Within r2SCAN meta-GGA, I substituting for Te (site 4 of 4) in SnGe4SeTe4 (space group Cm) (1 in 12) (remark: doubtful: it includes the strain energy of another functional's geometry) is found to have an energy of substitution of 0.74 eV.
Within PET-MAD-S 1.6 (machine-learned potential), Ga_Si (next to 4 C) in orthorhombic Si4C3Ge (space group No. 38) (on 1 of 16 sublattice sites) is found to have an energy of substitution of -0.56 eV.
Hg_Ag in tetragonal AgTa2Sb3 (space group No. 115) (on 1 of 4 sublattice sites) was studied in SevenNet-l3i5 (machine-learned potential), where its energy of substitution equals 0.23 eV.
Cl_S (next to 3 Zr) in hexagonal ZrMoS4 (space group No. 187) (on 1 of 16 sublattice sites) was studied in PBE+D3(BJ), where its energy of substitution equals -0.80 eV.
Within SCAN, Bi_As in tetragonal NbSiAs (space group No. 129) (on 1 of 8 sublattice sites) (remark: doubtful: it includes the strain energy of another functional's geometry) is found to have an energy of substitution of 1.74 eV.
N substituting for O (next to 2 Zr) in Ba2ZrTiO6 (space group P4mm) (1 in 24) was studied in SevenNet-0 (machine-learned potential), where its energy of substitution equals 5.11 eV.
O_N in willemite-II Si3N4 (space group No. 220) (on 1 of 16 sublattice sites) was studied in GGA-PBE (remark: doubtful: it includes the strain energy of another functional's geometry), where its energy of substitution equals 0.76 eV.
Ge substituting for C in Hf2TiCN2 (space group P3m1) (1 in 4) was studied in r2SCAN meta-GGA, where its energy of substitution equals 4.09 eV.
Mg_Ti in monoclinic TiAl (space group No. 12) (on 1 of 18 sublattice sites) was studied in GGA-PBEsol, where its energy of substitution equals 0.97 eV.
Within GGA-PBE, N substituting for O (next to 2 Al and 2 Sc) in ScAlO3 (space group R32) (1 in 24) is found to have an energy of substitution of 5.59 eV.
Ga_Pb in trigonal PbSi3C4 (space group No. 156) (on 1 of 4 sublattice sites) was studied in GGA-PBE (remark: doubtful), where its energy of substitution equals -3.37 eV.
In substituting for Cd in Cd2Sn2AsP3 (space group C2) (1 in 8) was studied in PET-OMat-S (machine-learned potential), where its energy of substitution equals 0.02 eV.